{"formula": "Ti₃VCN₃", "sg": "R3m", "case": "point defect B_N (site 2 of 3), site fraction 1/12", "xc": "PBEsol+DMFT", "largest paramagnetic-state d-shell local moment at long times [Bohr magnetons]": 0.372, "instantaneous d-shell moment (maximum over sites) [Bohr magnetons]": 1.839}
{"formula": "Zr₂TaSe₅Te", "sg": "P1", "case": "point defect V_Se× (site 4 of 5), 36-atom simulation cell, with respect to the elemental phases", "xc": "r2SCAN+D3(BJ)", "formation energy [eV]": 3.11}